We ran r²SCAN+rVV10 on tetragonal Cu16 Fe1 Mg8 Sn7 Te32 in I-42m, no. 121 and found that its bulk modulus is 50 GPa. When UVC2 in Pnma is calculated with r²SCAN+rVV10, the bulk modulus is 253 GPa. We ran r²SCAN on orthorhombic strontium scandate in Cmcm, no. 63 and found that its bulk modulus is 155 GPa. When trigonal I1 La1 Pd1 in P-3m1, no. 164 is calculated with r²SCAN+rVV10, the bulk modulus is 28 GPa. We ran r²SCAN on orthorhombic Ga1 Mn3 V2 in Cmmm, no. 65 and found that its bulk modulus is 95 GPa. We ran r²SCAN on monoclinic C2 Ho1 K1 O6 in C2/c, no. 15 and found that its bulk modulus is 65 GPa. When trigonal Hf1 N1 Ta1 in P3m1, no. 156 is calculated with r²SCAN, the bulk modulus is 245 GPa. When cubic Al1 Bi8 In7 in F-43m, no. 216 is calculated with r²SCAN+rVV10, the bulk modulus is 39 GPa. When tetragonal Mn1 O6 Sb1 Sr2 in I4/m, no. 87 is calculated with r²SCAN, the bulk modulus is 151 GPa. We ran r²SCAN+U on triclinic Mn8 O29 Sr16 in P1, no. 1 and found that its bulk modulus is 114 GPa. We ran r²SCAN on tetragonal Ge4 Ir1 Ni3 Sc2 in P4mm, no. 99 and found that its bulk modulus is 142 GPa. When monoclinic Sc1 Sn1 Te3 in P2<sub>1</sub>/m, no. 11 is calculated with r²SCAN+rVV10, the bulk modulus is 30 GPa. We ran r²SCAN+rVV10 on Y2Hf2O5Se2 in I4/mmm and found that its bulk modulus is 129 GPa. We ran r²SCAN on Ta4Cu3 in P6/mmm and found that its bulk modulus is 201 GPa. We ran r²SCAN+rVV10 on orthorhombic Co5 Fe1 in Cmmm, no. 65 and found that its bulk modulus is 212 GPa. We ran r²SCAN on orthorhombic Ag1 Se3 Y4 in Cmmm, no. 65 and found that its bulk modulus is 74 GPa.